compound, space group, case, functional, distance from V to its nearest atom (on the site nearest the fault plane) [Å], distance from V to its nearest atom (far from the fault) [Å]
SiC, F-43m, "V on Si's site at the antiphase boundary on (110), after sliding sideways from the ideal structure, charge +1", DFT-r2SCAN, 1.901, 1.921